First-principles data

Q: What does r²SCAN+rVV10 give for the 180° domain wall on (010) in polar orthorhombic (Pca21) HfO2 (with the tetragonal pattern reversed and the polar layers in register, which is locally Pbca, strained across the polar axis by 0% along a and -3% along b) (remark: not checked against measurements)?
A: The barrier for the whole wall to move one step (with oxygen staying in its cation tetrahedron) is 655.5 mJ/m², the field that removes the barrier for the whole wall to move at 0 K (with oxygen staying in its cation tetrahedron) is 37 MV/cm and the change in polarization across the wall (with oxygen staying in its cation tetrahedron) is 118.8 μC/cm².